Simulation summary

* Hg3AsS4Br (space group P63mc), on the r2SCAN structure: G0W0 from HSE06 calculated minimum direct band gap 3.16 eV
* 2H-SnS2 (space group P-3m1), on the r2SCAN+rVV10 structure: G0W0 from r2SCAN, plus r2SCAN's shift by spin-orbit coupling calculated minimum direct band gap 2.99 eV [measured: smallest direct gap = 2.88 eV (CdI2 type (C6), direct transition, optical absorption)]